Calculated properties

Formula	Symmetry	Case	Method	E_form [eV/atom]
TaNbTe4	P21/m	no spin	r2SCAN+rVV10	-0.5